DFT results

When the reaction O-[C4H12NSi]* + WF6 → O-WF5* + [C4H12NSi]F at a full inhibitor layer of bis(dimethylamino)dimethylsilane (bound by SiMe2(NMe2)2 + H* → SiC4H12N* + C2H7N; 2.1 per nm²), less one molecule per cell, on amorphous SiO2 with 4.1 OH/nm² (surface cell area 1.45 nm²) is calculated with optB88-vdW//r2SCAN+rVV10 (remark: not checked against measurements; one patch of a glass that a learned potential made; the reference layer relaxed to a lower form; the slab has a lower form), the ETS − E(separated reactants) is 1.55 eV, the activation barrier from the adsorbed state is 2.13 eV, the reaction energy to the adsorbed products, relative to the separated reactants is 0.15 eV and the reaction energy from the separated reactants to the separated products is 0.14 eV.